Simulation summary

amorphous SiO<sub>2</sub> with 4.1 OH/nm², reaction C4H7O2* + H2O → nPrCOOH + OH* at a full inhibitor layer of butanoic acid (bound by nPrCOOH + OH* → C4H7O2* + H2O; 3.4 per nm²), 1.45 nm² supercell / r²SCAN+rVV10 (remark: one patch of a glass that a learned potential made; the slab has a lower form) / Bader net atomic charge of the reacting Si at the saddle point: 3.34 e / Bader net atomic charge of the reacting H at the saddle point: 0.65 e
TiN (100), bare, Mo(CO)6 adsorbed on a full inhibitor layer of isopropanol (bound by iPrOH → C3H7O* + ½ H2; 5.0 per nm²), surface cell area 1.78 nm², p = 10 Pa / transition-state theory on optB88-vdW//r²SCAN+rVV10 (remark: not checked against measurements; its electronic state is in doubt; with estimated vibrations) / log10(equilibrium coverage) of the molecularly adsorbed species at 250 °C, as a fraction of sites and with reactions neglected: -8.2
pristine Cu(110), reaction Hf(NMe2)4 → C8H23HfN4* + H* (by C-H scission; Hf(NMe2)4 = tetrakis(dimethylamido)hafnium) at a full inhibitor layer of aniline (bound by aniline → C6H6N* + ½ H2; 3.7 per nm²), 1.08 nm² supercell / r²SCAN+rVV10 / Bader net atomic charge of the reacting C at the saddle point: 0.57 e / Bader net atomic charge of the reacting H at the saddle point: -0.27 e
pristine W(110), reaction HfCp(OMe)3 → Hf(C5H5)(OMe)2* + OMe* (HfCp(OMe)3 = (cyclopentadienyl)trimethoxohafnium) at a full inhibitor layer of butanethiol (bound by BuSH → C4H9S* + ½ H2; 6.1 per nm²), less one molecule per cell,, surface cell area 1.48 nm², p = 10 Pa / transition-state theory on optB88-vdW//r²SCAN+rVV10 (remark: not checked against measurements; from a constrained structure, not a true saddle; the inhibitors move aside, over an unknown barrier; the reference layer relaxed to a lower form; with estimated vibrations) / log10 of the forward rate constant from the adsorbed state (s⁻¹) at 250 °C: -32.2
bare Ru(0001), reaction [C9H15N2]* + Ru(EtCp)2 → EtCp* + [C9H15N2]Ru(EtCp)* (Ru(EtCp)2 = bis(ethylcyclopentadienyl)ruthenium) at a full inhibitor layer of 1,3-diisopropylimidazol-2-ylidene (bound by IiPr → C9H15N2* + ½ H2; 1.9 per nm²), 1.57 nm² cell / optB88-vdW//r²SCAN+rVV10 (remark: not checked against measurements; from a constrained structure, not a true saddle) / apparent barrier (transition state vs. separated reactants): 5.52 eV / transition-state energy relative to the adsorbed state: 6.42 eV
a-WO<sub>3</sub> surface (4.1 OH nm⁻²) representing the native oxide of tungsten, reaction O-H* + Ru(EtCp)2 → O-Ru(EtCp)* + EtCpH (Ru(EtCp)2 = bis(ethylcyclopentadienyl)ruthenium) at a full inhibitor layer of 3-hexyne (bound by hexyne + H* → C6H11*; 2.7 per nm²), less one molecule per cell,, surface cell area 1.46 nm², p = 10 Pa / transition-state theory on r²SCAN+rVV10 (remark: not checked against measurements; from a constrained structure, not a true saddle; one patch of a glass that a learned potential made; the separated products may be too high; with estimated vibrations) / log10 of the net rate per site in s⁻¹ at 150 °C, ignoring competing reactions: -14.7 / log10 of the net rate per site in s⁻¹ at 250 °C, ignoring competing reactions: -11.9 / log10 of the net rate per site in s⁻¹ at 350 °C, ignoring competing reactions: -10.2
amorphous HfO<sub>2</sub> with 6.7 OH/nm², (cyclopentadienyl)tris(dimethylamido)hafnium adsorbed on a full inhibitor layer of 1-hexyne (bound by BuCCH + OH* → C6H9* + H2O; 5.0 per nm²), less one molecule per cell,, 1.19 nm² supercell / transition-state theory on HSE06-D3(BJ)//r²SCAN+rVV10 (remark: not checked against measurements; one patch of a glass that a learned potential made; with estimated vibrations) / Arrhenius parameter E<sub>a</sub> of molecular desorption at 250 °C: 0.71 eV / base-10 logarithm of the rate constant for desorption of the intact molecule in s⁻¹ at 150 °C: 10.6 / base-10 logarithm of the rate constant for desorption of the intact molecule in s⁻¹ at 250 °C: 12.2
amorphous MoO3 with 4.1 OH per nm² (a model of molybdenum's native oxide), carrying the product of O-H* + Ru(acac)2(CO)2 → O-Ru(acac)(CO)2* + Hacac, reaction Ru(acac)(CO)2* + H2 → RuH(CO)2* + Hacac, 1.46 nm² cell / HSE06-D3(BJ)//r²SCAN+rVV10 (remark: not checked against measurements; one patch of a glass that a learned potential made; the precursor's own reaction is doubtful) / reaction energy before product desorption, relative to the separated reactants: -0.42 eV / reaction energy from the separated reactants to the separated products: 0.67 eV / desorption energy of the gaseous by-product: 1.08 eV
amorphous Al<sub>2</sub>O<sub>3</sub> with 7.2 OH/nm², reaction SiPh(OMe)3 → SiPh(OMe)2* + OMe* (with one of the surface's OH pulled off it and onto the Si, so that the unit has no bond to the surface; SiPh(OMe)3 = trimethoxy(phenyl)silane), 2.22 nm² supercell / ωB97M-V//r²SCAN+rVV10 (remark: not checked against measurements; a product has no bond to the surface, and might desorb; one patch of a glass that a learned potential made; the slab has a lower form) / reaction energy before product desorption, relative to the separated reactants: -1.20 eV
bare Pt(111), reaction Ru(EtCp)(NC4H4) → Ru(NC4H4)* + EtCp* (Ru(EtCp)(NC4H4) = (ethylcyclopentadienyl)(pyrrolyl)ruthenium), 1.07 nm² cell, gas at 10 Pa / transition-state theory on r²SCAN+rVV10 (remark: this method missed its lab check on sticking probabilities; a lower, reacted state exists; crowded by its periodic images; its electronic state is in doubt; with estimated vibrations) / log10 of the first-order pre-exponential factor for reaction of the adsorbed species in s⁻¹ at 250 °C: 13.2 / log10 of the forward rate constant from the adsorbed state (s⁻¹) at 250 °C: 5.0
O-MoO<sub>2</sub>Br*-bearing amorphous Ta<sub>2</sub>O<sub>5</sub> surface with 4.7 OH per nm², made by O-H* + MoO<sub>2</sub>Br<sub>2</sub> → O-MoO<sub>2</sub>Br* + HBr, H2 adsorbed, surface cell area 1.27 nm², p = 10 Pa / transition-state theory on optB88-vdW//r²SCAN+rVV10 (remark: not checked against measurements; one patch of a glass that a learned potential made; the precursor's own reaction is doubtful; the reference surface relaxed to a lower form; the slab has a lower form) / log10(equilibrium coverage) of the molecularly adsorbed species at 250 °C, as a fraction of sites and with reactions neglected: -6.8
Cu<sub>2</sub>O(100) with 5.6 bridging OH per nm² (a model of copper's native oxide), carrying the product of O-H* + MoOF<sub>4</sub> → O-MoOF<sub>3</sub>* + HF, reaction MoOF3* + H2 → MoHOF2* + HF, surface cell area 1.43 nm², p = 10 Pa / transition-state theory on rev-vdW-DF2//r²SCAN+rVV10 (remark: not checked against measurements; the precursor's own reaction is doubtful) / log10 of the net rate per site in s⁻¹ at 150 °C, ignoring competing reactions: -11.0 / log10 of the net rate per site in s⁻¹ at 250 °C, ignoring competing reactions: -8.1 / log10 of the net rate per site in s⁻¹ at 350 °C, ignoring competing reactions: -6.3 / log10 of the net rate per site in s⁻¹ at 450 °C, ignoring competing reactions: -5.0
amorphous Si<sub>3</sub>N<sub>4</sub> with F and NH surface densities of 4.3 and 4.3 nm⁻², respectively, reaction N-H* + Ru(PhEt)(Et-chd) → N-Ru(PhEt)(Et-chd·H)* (Ru(PhEt)(Et-chd) = (1-ethyl-1,4-cyclohexadiene)(ethylbenzene)ruthenium), 1.16 nm² supercell / ωB97M-V//r²SCAN+rVV10 (remark: r2SCAN+rVV10 missed its lab check on barriers; a lower path may exist; crowded by its periodic images; its edge-sharing tetrahedra may be unusually reactive; one patch of a glass that a learned potential made; the saddle may be that of another motion; the slab has a lower form) / transition-state energy relative to the adsorbed state: 1.99 eV
bare Pnma-NiSi(010) (b < a, c), reaction Hf(NMe2)4 → Hf(NMe2)3* + NMe2* (with further changes of bonds; Hf(NMe2)4 = tetrakis(dimethylamido)hafnium), surface cell area 1.13 nm², p = 10 Pa / transition-state theory on optB88-vdW//r²SCAN+rVV10 (remark: r2SCAN+rVV10 missed its lab check on sticking probabilities; a lower path may exist; crowded by its periodic images; other bonds change too; the slab has a lower form) / Arrhenius activation energy of the reaction from the adsorbed state at 250 °C: 1.12 eV / log10 of the forward rate constant from the adsorbed state (s⁻¹) at 250 °C: 2.8 / log k<sub>b</sub> (base 10, backward reaction, s⁻¹) at 250 °C: 0.5 / log10 of the one-way (forward) rate per site in s⁻¹ at 250 °C, with no reverse reaction: 2.8
pristine Mo(110), dicarbonyl(methylcyclopentadienyl)(nitrosyl)molybdenum adsorbed on a full inhibitor layer of aniline (bound by aniline → C6H6N* + ½ H2; 2.6 per nm²), less one molecule per cell,, 1.54 nm² supercell / r²SCAN+rVV10 (remark: not checked against measurements; the adsorbed molecule has taken so much charge that it has all but reacted) / adsorption energy for molecular (undissociated) adsorption, negative if favorable: -6.34 eV
natively oxidised molybdenum (modelled by amorphous MoO<sub>3</sub> with 4.1 OH per square nanometre) against amorphous SiO<sub>2</sub> with 4.1 OH per square nanometre, initial uptake of bis(cyclopentadienyl)ruthenium with no inhibitor, precursor partial pressure 10 Pa / transition-state theory on r²SCAN+rVV10 (no better than guessing on published processes) (remark: this method missed its lab check on sticking probabilities; first steps on ideal surfaces, not a film's selectivity; one patch of a glass that a learned potential made; the limits are for a further step that takes 1 s or no time; the slab has a lower form; this approach missed its lab check on selectivity; uptake on oxidised Mo is rough) / log₁₀ of uptake rate on oxidized Mo over SiO<sub>2</sub> (lower limit, 150 °C): 8.6 / upper limit of lg(R_Mo,ox/R_SiO<sub>2</sub>) at T = 150 °C: 18.2